Calculated properties

FeTi₃S₆ (space group R3̄) | r2SCAN | plasma frequency: 1.70 eV | rms Fermi velocity ⟨v_F²⟩^(1/2): 2.43 ×10⁵ m/s | resistivity–mean free path product (ρλ): 44.7 ×10⁻¹⁶ Ω m² | ħω_p,min: 1.18 eV | largest intraband plasma frequency: 1.90 eV | resistivity scaling figure of merit ρλ for the best axis: 37.0 ×10⁻¹⁶ Ω m²
Pd₂AgZn₂ (space group P4/mbm) | r2SCAN | plasma frequency: 6.35 eV | rms Fermi velocity ⟨v_F²⟩^(1/2): 9.50 ×10⁵ m/s | resistivity–mean free path product (ρλ): 12.2 ×10⁻¹⁶ Ω m² | ħω_p,min: 6.34 eV | largest intraband plasma frequency: 6.36 eV | resistivity scaling figure of merit ρλ for the best axis: 11.3 ×10⁻¹⁶ Ω m²
HfPdAg (space group C2/m) | r2SCAN | plasma frequency: 4.30 eV | rms Fermi velocity ⟨v_F²⟩^(1/2): 6.19 ×10⁵ m/s | resistivity–mean free path product (ρλ): 17.1 ×10⁻¹⁶ Ω m² | ħω_p,min: 3.99 eV | largest intraband plasma frequency: 4.50 eV | resistivity scaling figure of merit ρλ for the best axis: 15.8 ×10⁻¹⁶ Ω m²
Sc₁₂CuIn₃ (space group P4/mmm) | r2SCAN | plasma frequency: 1.92 eV | rms Fermi velocity ⟨v_F²⟩^(1/2): 2.10 ×10⁵ m/s | resistivity–mean free path product (ρλ): 31.4 ×10⁻¹⁶ Ω m² | ħω_p,min: 1.86 eV | largest intraband plasma frequency: 1.95 eV | resistivity scaling figure of merit ρλ for the best axis: 30.3 ×10⁻¹⁶ Ω m²
Pd3CuAl4 (space group R3) | r2SCAN | plasma frequency: 4.81 eV | rms Fermi velocity ⟨v_F²⟩^(1/2): 8.23 ×10⁵ m/s | resistivity–mean free path product (ρλ): 18.5 ×10⁻¹⁶ Ω m² | ħω_p,min: 4.39 eV | largest intraband plasma frequency: 5.01 eV | resistivity scaling figure of merit ρλ for the best axis: 16.9 ×10⁻¹⁶ Ω m²
Ca2Pt6GeP (space group Pmmn) | r2SCAN | plasma frequency: 3.52 eV | rms Fermi velocity ⟨v_F²⟩^(1/2): 4.55 ×10⁵ m/s | resistivity–mean free path product (ρλ): 19.8 ×10⁻¹⁶ Ω m² | ħω_p,min: 3.05 eV | largest intraband plasma frequency: 3.76 eV | resistivity scaling figure of merit ρλ for the best axis: 16.4 ×10⁻¹⁶ Ω m²
CaScMg₂ (space group P4/mmm) | r2SCAN | plasma frequency: 4.35 eV | rms Fermi velocity ⟨v_F²⟩^(1/2): 5.23 ×10⁵ m/s | resistivity–mean free path product (ρλ): 14.1 ×10⁻¹⁶ Ω m² | ħω_p,min: 3.76 eV | largest intraband plasma frequency: 4.61 eV | resistivity scaling figure of merit ρλ for the best axis: 12.7 ×10⁻¹⁶ Ω m²
Na2Mn2USe6 (space group C2/m) | r²SCAN+rVV10 | plasma frequency: 1.12 eV | rms Fermi velocity ⟨v_F²⟩^(1/2): 2.65 ×10⁵ m/s | resistivity–mean free path product (ρλ): 114 ×10⁻¹⁶ Ω m² | ħω_p,min: 0.35 eV | largest intraband plasma frequency: 1.78 eV | resistivity scaling figure of merit ρλ for the best axis: 47.4 ×10⁻¹⁶ Ω m²